Calculated properties

Within r2SCAN, an O atom (bonded to 3 In and 1 Zn at 1.98 to 2.32 Å) in amorphous indium gallium zinc oxide with an atomic ratio of In:Ga:Zn = 10:1:1 (quenched sample no. 3, free of defects) (remark: such values missed their lab check; a learned potential made the glass) is found to have a ¹⁷O C_Q of -2.80 MHz and an EFG asymmetry parameter η of 0.51.
diffusion of the Al vacancy in bulk corundum Al2O3 (defect charge state -3) was studied in HSE06 (remark: not checked against measurements; no finite-size charge correction), where its activation energy for migration equals 2.20 eV.
Within HSE06-D3(BJ)//r2SCAN+rVV10, the reaction CoCp(CO)2 → Co(C5H5)(CO)* + CO (CoCp(CO)2 = dicarbonyl(cyclopentadienyl)cobalt) at a full inhibitor layer of bis(dimethylamino)dimethylsilane (bound by SiMe2(NMe2)2 + H* → SiC4H12N* + C2H7N; 0.7 per nm²) on methylated a-SiO₂ (SiOCH model) with 2.8 Si-CH₃ and 1.4 OH per nm² (A = 1.45 nm² per cell) (remark: not checked against measurements; its electronic state is in doubt; one patch of a glass that a learned potential made; the slab may have a lower form) is found to have a TS energy relative to separated reactants of 1.75 eV, an activation barrier from the adsorbed state of 2.36 eV and a ΔETS = ETS(with inhibitor) − ETS(without inhibitor), best site on each surface of 0.67 eV.
A surface Si atom (bonded to 4 Ni and Si, and to C of the adsorbate; 0.1 Å above the adsorbate-free surface's top heavy atom; one of 2 alike) beside intact adsorbed thiophene on clean (010) face of orthorhombic NiSi (Pnma, shortest axis b) (0.89 nm⁻² coverage) was studied in r2SCAN+rVV10 (remark: the thin slab distorts; the surface is metastable, as it has a lower form), where its shortest Si-Ni bond distance equals 2.28 angstrom, its max. Si-Ni bond distance equals 2.42 angstrom, its d(Si–Si) equals 2.46 angstrom and its Si–C bond length to the adsorbate equals 1.95 angstrom.
An O atom (bonded to 1 In, 1 Ga and 1 Zn; 3.08 Å from the defect) at an O vacancy (charge 0; the missing O was bonded to 2 In, 1 Ga and 1 Zn; nearest metals In at 1.4 Å, Ga at 1.6 Å, In at 2.5 Å, Zn at 2.6 Å and Ga at 3.7 Å) in amorphous indium gallium zinc oxide with an atomic ratio of In:Ga:Zn = 1:3:2 was studied in r2SCAN (remark: such values missed their lab check; a learned potential made the glass), where its ¹⁷O C_Q equals 4.39 MHz and its EFG asymmetry parameter η equals 0.73.
Within r2SCAN, a Ga atom (bonded to 4 O at 1.82 to 1.87 Å) (the lower in coupling of 2 such) in amorphous Ga-Zn-O with Ga:Zn = 2:1 (quenched sample no. 1, free of defects) (remark: such values missed their lab check; a learned potential made the glass) is found to have a ⁷¹Ga quadrupolar coupling constant C_Q of 14.4 MHz and an EFG asymmetry parameter η of 0.67.
the surface reaction Al(C₂H₅)₃* + TiCl₄* → Al(C₂H₅)₃Cl* + TiCl₃* on the Al-terminated γ-TiAl(110) surface was studied in harmonic transition-state theory on RPBE//rev-vdW-DF2, where its base-10 logarithm of the per-site forward rate constant in s⁻¹ at 200 °C and unit coverages equals 3.5, its base-10 logarithm of the per-site forward rate constant in s⁻¹ at 300 °C and unit coverages equals 5.3 and its base-10 logarithm of the per-site forward rate constant in s⁻¹ at 400 °C and unit coverages equals 6.6.
Within r2SCAN+rVV10, the reaction Ru(EtCp)(NC4H4) → Ru(EtCp)* + NC4H4* (Ru(EtCp)(NC4H4) = (ethylcyclopentadienyl)(pyrrolyl)ruthenium) on bare molybdenum(110) (A = 1.12 nm² per cell) (remark: this method missed its lab check on barriers; a higher saddle may lie on the way) is found to have a TS energy relative to separated reactants of -4.23 eV.
aqueous Ge–Ge bond scission in the Ge model cluster GeH₂(GeH₃)–GeH₃ by NH₃ (with 3 extra water molecules treated explicitly, 1 mol L⁻¹ etchant, direct pathway involving no adduct) was studied in ωB97M-V/SMD//B3LYP-D4 (remark: this method missed its lab check), where its relative Gibbs energy of the pre-reactive complex (25 °C, separated reactants as zero) equals 26.9 kJ/mol, its Gibbs energy of the first intermediate relative to the separated reactants (with the bond broken and a new group on the center, 25 °C) equals 135.1 kJ/mol, its free energy of intermediate 2, with the bond cleaved and a new group on the centre, relative to the isolated reactants at 25 °C equals 134.3 kJ/mol, its ΔG‡ for H transfer via TS3 measured from the separated reactants at 25 °C equals 154.5 kJ/mol and its free energy of the product complex with respect to the isolated reactants at 25 °C equals 54.1 kJ/mol.
Within scalar-relativistic Hartree-Fock, a pair of neutral Fe and Nb atoms in vacuum (lowest-energy electronic solution found, vs. two non-interacting atoms) (remark: not checked against measurements) is found to have a V(r = 0.25 Å) of 10838.6 eV, a V(r = 0.3 Å) of 7085.4 eV, a V(r = 0.35 Å) of 4719.5 eV, a V(r = 0.4 Å) of 3290.7 eV, a V(r = 0.45 Å) of 2358.2 eV and a V(r = 0.5 Å) of 1721.0 eV.
the gas-phase reaction BeEt2 → BeEt + Et was studied in a collision-limit estimate on r2SCAN-D4//PBE0-D3(BJ) (remark: not checked against measurements), where its log10 k∞ (s⁻¹), upper bound, 200 °C equals -16.8, its log10 k∞ (s⁻¹), upper bound, 300 °C equals -10.5 and its log10 k∞ (s⁻¹), upper bound, 400 °C equals -6.1.
A neutral C atom on N's site in clean (2×2)-reconstructed InN(0001) with indium adatoms (A = 1.30 nm² per surface cell) was studied in r2SCAN+rVV10 (remark: the polar slab has an unscreened field), where its average bond distance ⟨r⟩ to the surrounding host atoms for C in the second atomic plane equals 2.17 angstrom and its d_avg of the C–host bonds with C in atomic layer 6 equals 2.15 angstrom.
A Si atom (bonded to 1 F at 1.59 Å and 3 C at 1.86 to 1.87 Å; bonded to the added F; 0.8 Å into the 4H-SiC from the interface at the Si face (0001) of 4H-SiC) at a Si dangling bond (backed by three C) with added F (charge 0; 0.1 Å into the 4H-SiC from the interface at the Si face (0001) of 4H-SiC) in a stack of SiO2 on the polar faces of 4H-SiC (model 2) was studied in HSE06 (remark: one small model of the interface), where its silicon partial atomic charge (IAO scheme, ground state) equals 1.34 e.
Within r2SCAN + a Boltzmann size-effect model, Pd₂Ta (Immm) (single-crystalline, (011) top surface, I ∥ [100], specularity parameter p = 0 at all surfaces) (remark: not checked against measurements; its bulk resistivity comes from a calculation that missed its lab check) is found to have a line resistivity at 295 K (5 nm CD, aspect ratio 1) of 27.2 micro-ohm cm, a line resistivity at 295 K (10 nm CD, aspect ratio 1) of 20.1 micro-ohm cm and a line resistivity at 295 K (20 nm CD, aspect ratio 1) of 16.4 micro-ohm cm.
Within RPBE on rescaled r2SCAN geometries, an isolated [110] wire in vacuum, 0.43 nm in diameter, of W (Im3̄m) (4 atoms per unit cell) is found to have an electronic density of states at the Fermi energy, N(EF) of 0.810 states/(eV atom).
HfCp adsorbed on Hf/N-terminated HfN(100) was studied in RPBE//rev-vdW-DF2 (remark: the same calculation in rev-vdW-DF2 missed its lab check; the program warned about an electronic state), where its formation energy relative to Hf(s), CH₄(g) and H₂(g) equals 6.31 eV.
An O atom (bonded to 3 In and 1 Ga at 2.11 to 2.25 Å) in InGaZnO₄ with an amorphous structure (quenched sample no. 3, free of defects) was studied in LAK on r2SCAN geometries (remark: such values missed their lab check; a learned potential made the glass), where its ¹⁷O C_Q equals -2.14 MHz.
the unimolecular decomposition of GeH₂F₂(g) to GeH₂F(g) and F(g) was studied in r2SCAN-D4//ωB97X-D3(BJ) (remark: not checked against measurements), where its bond dissociation energy D_0 equals 5.44 eV.
Within RPBE//rev-vdW-DF2, the surface reaction cyclo[CH₂CH₂CH₂CH₂CH₂](ads) → cyclo[CH₂CH₂CH₂CH₂CH](ads) + H(ads) on tetragonal MoSi₂(112) (Si termination) (remark: not checked against measurements) is found to have a ΔEr (each adsorbed species calculated separately) of -0.66 eV.
the reaction cyclo[C(C(C)(CH2))CCC(CH2)CHCH]* → cyclo[C(CH2)CCCCHCH]* + CH2CC* on Ru(10-15) was studied in r2SCAN+rVV10//rev-vdW-DF2 (remark: the same calculation in rev-vdW-DF2 missed its lab check), where its activation energy (Ea) relative to the adsorbed reactant state equals 1.57 eV.
the dissociation of adsorbed NH₃ into adsorbed NH₂ and H on the Al/Ir-terminated IrAl(110) surface was studied in r2SCAN+rVV10//rev-vdW-DF2 (remark: the same calculation in rev-vdW-DF2 missed its lab check), where its activation energy (Ea) relative to the adsorbed reactant state equals 1.24 eV and its apparent activation energy relative to the gas-phase reactant equals 0.13 eV.
Within r2SCAN, a Pb dopant on a Zr site (PbZr) in monoclinic O₂Zr (charge -2, atom: O with 2 Zr at 1.96 to 2.08 Å and 1 Pb at 2.29 Å, 2.3 Å from the defect) is found to have a net Bader charge on O in the ground state of -1.27 e and a Δq_Bader(O) relative to the pristine bulk of 0.03 e.
Within RPBE//rev-vdW-DF2, the reaction Ir(EtCp)(cod)* → Ir(cyclo[CCH2CH2CHCHCH2CH2CH])(EtCp)* + H* on Ir(111) precovered with 5.0 O per nm² (1.61 nm² cell, cod: 1,5-cyclooctadiene) (remark: the barrier may be too high, as the path starts above the reactants' lowest state) is found to have an activation energy (Ea) relative to the adsorbed reactant state of 1.60 eV and a ΔEa,app (covered − clean), with gas-phase reference states of 0.36 eV.
Within r2SCAN + dilute-defect thermodynamics, interstitial Cu in Cu3Al (Pmmn) (Cu-Cu dumbbell on Cu's site, oriented about ⟨10-1⟩, with the a axis shorter than b) (remark: not checked against measurements) is found to have an E_f^eff (300 °C, stoichiometric) of 3.37 eV, an effective defect formation energy E_f,eff from the local Arrhenius slope of concentration at 300 °C, off-stoichiometric with 0.2 at.% excess Al of 3.46 eV and an effective defect formation energy E_f,eff from the local Arrhenius slope of concentration at 300 °C, off-stoichiometric with 0.2 at.% excess Cu of 3.28 eV.
Within optB86b-vdW on r2SCAN geometries, Cu migration by the vacancy mechanism in MoP (P-6m2) (on Mo's site, paired with a vacancy of Mo) (remark: the same calculation in r2SCAN missed its lab check; a structure wasn't relaxed in its final electronic state; a saddle isn't fully relaxed) is found to have an activation energy for diffusion with a frozen-in vacancy concentration of 3.60 eV.
Within rev-vdW-DF2//r2SCAN+rVV10, the reaction O-H* + HfCp(NMe2)3 → O-Hf(C5H5)(NMe2)2* + HNMe2 (HfCp(NMe2)3 = (cyclopentadienyl)tris(dimethylamido)hafnium) at a full inhibitor layer of pyrrole (bound by pyrrole + OH* → C4H4N* + H2O; 3.3 per nm²) on amorphous HfO2 with 6.7 OH per nm² (1.19 nm² cell) (remark: not checked against measurements; a surface atom is drawn up, over an unknown barrier; one patch of a glass that a learned potential made; other bonds change too) is found to have an energy of the adsorbed products relative to the separated reactants of -0.09 eV and an overall energy change of reaction from isolated reactants to isolated products of -0.15 eV.
YPtGe (Pnma) (r2SCAN structure, axes b < a < c) was studied in LAK, where its areal ballistic conductance for transport normal to the (111) plane equals 0.477 ×10¹⁵ S/m².
The etch step (*Si)(*SiH)2SiF + F2(g) → (*Si)(*SiH)SiF2 + *SiHF (F2 breaking the Si-Si chain bond) on hydrogen-terminated silicon (110) with one Si-H bond per top-layer atom (simulation cell of 1.25 nm²) was studied in r2SCAN+rVV10 (remark: this method missed its lab check on barriers; a lower path may exist; for an etchant aimed at that atom, though a free one may go elsewhere; no saddle was found), where its kinetic barrier from the starting point of the reaction pathway equals 0.00 eV.
Within LAK ΔSCF on r2SCAN geometries, an In atom (neighbours O at 2.05, 2.06, 2.13, 2.17 and 2.20 Å; nearest metal Ga at 3.07 Å) in amorphous In-Ga-O with In:Ga = 1:1 (quenched sample no. 2, free of defects) (remark: not checked against measurements; a learned potential made the glass) is found to have an In 3d chemical shift in binding energy, referenced to the average of all In sites in the defect-free film of -0.14 eV.
Within r2SCAN+rVV10//rev-vdW-DF2, the (112) facet of tetragonal WSi₂, Si-terminated, with adsorbed (CH₃)₃CN (in-plane cell area 1.24 nm²) (remark: not checked against measurements) is found to have a mean energy of formation per adspecies at a surface density of 0.8 nm⁻², relative to CH₄(g), NH₃(g) and H₂(g) of 2.09 eV, a mean energy of formation per adspecies at a surface density of 1.6 nm⁻², relative to CH₄(g), NH₃(g) and H₂(g) of 2.10 eV, a mean energy of formation per adspecies at a surface density of 2.4 nm⁻², relative to CH₄(g), NH₃(g) and H₂(g) of 2.31 eV, a mean energy of formation per adspecies at a surface density of 3.2 nm⁻², relative to CH₄(g), NH₃(g) and H₂(g) of 2.42 eV and a mean energy of formation per adspecies at a surface density of 4.0 nm⁻², relative to CH₄(g), NH₃(g) and H₂(g) of 2.78 eV.
The reaction SiMe2(NMe2)2 → SiMe2(NMe2)* + NMe2* (SiMe2(NMe2)2 = bis(dimethylamino)dimethylsilane) on bare cobalt(0001) (A = 0.84 nm² per cell) was studied in RPBE//r2SCAN+rVV10 (remark: r2SCAN+rVV10 missed its lab check on barriers; crowded by its periodic images), where its activation barrier from the adsorbed state equals 1.15 eV and its TS energy relative to separated reactants equals 2.20 eV.
A Ga–vacancy defect pair (GaHf–VO) in HfO₄Zr (Pc) (polar orthorhombic phase, Hf and Zr in alternate (001) planes, charge -1, on the O site with 2 Hf at 2.04 to 2.14 Å and 1 Zr at 2.17 Å, atom: Ga with 3 O at 2.00 to 2.28 Å, part of the defect) was studied in PBEsol ΔSCF on r2SCAN geometries (remark: such values missed their lab check, which had only other elements), where its ΔEB(Ga 2p) relative to Ga_Hf (q = -1) equals -0.46 eV.